Q: What does GFN1-xTB (tight binding) give for 3C-carborundum (space group F-43m) (shear strain of +2.4% between the [001] and [110] directions)?
A: The hole mass (harmonic mean over directions) is 0.756 m_e, the energy relative to the unstrained cell is 3.600 meV/atom and the shear stress is 4.249 GPa.
In experiments on unstrained SiC (3C, F-43m), the hole mass is 0.45 m_e.

Task: estimate the GLLB-SC result for sodium indate (space group R-3m) (remark: doubtful).
Answer: hole mass (harmonic mean over directions) 2.331 m_e

Task: estimate the TPSS result for Tl3AsO3 (space group R3m) (remark: doubtful).
Answer: hole mass (harmonic mean over directions) 1.117 m_e

Task: estimate the PBEsol result for MgGaSe2I (space group P2/m).
Answer: hole mass (harmonic mean over directions) 0.382 m_e

Task: estimate the RPBE+D3 result for zinc-blende gallium monophosphide (biaxially strained by -1.2% in the (001) plane).
Answer: hole mass (harmonic mean over directions) 0.211 m_e, energy relative to the unstrained cell 2.598 meV/atom and mean in-plane stress, positive in tension -1.621 GPa
When unstrained GaP (F-43m) is measured, the hole mass is 0.5 m_e (298 K).

Q: What does r2SCAN+rVV10 give for Ba5Cl2Br8 (space group P4/n) (remark: doubtful)?
A: The hole mass (harmonic mean over directions) is 1.804 m_e.

Q: What does rev-vdW-DF2 give for WMoSeTe2S (space group P3m1) (biaxially strained by +1.5% in the (0001) plane)?
A: The hole mass (harmonic mean over directions) is 0.957 m_e, the energy relative to the unstrained cell is 5.624 meV/atom and the mean in-plane stress, positive in tension is 2.760 GPa.

Task: estimate the r²SCAN result for AlBiO2Te (space group I4mm).
Answer: hole mass (harmonic mean over directions) 0.261 m_e

Q: What does PBEsol give for In2GaAlO6 (space group Cm) (remark: doubtful: two programs disagree under PBEsol)?
A: The hole mass (harmonic mean over directions) is 2.619 m_e.

Task: estimate the PBEsol result for Al4Sb3Bi (space group Cm) (lattice fixed to that of Ga4Sb3Bi).
Answer: hole mass (harmonic mean over directions) 0.169 m_e

Task: estimate the mBJ result for Ga2Al2SiO8 (space group Cm) (biaxially strained by +0.75% in the (001) plane) (remark: doubtful).
Answer: hole mass (harmonic mean over directions) 4.203 m_e

Task: estimate the RPBE result for an atomically thin sheet of In2Ga2SSe3 (remark: doubtful).
Answer: hole mass (harmonic mean over directions) 2.663 m_e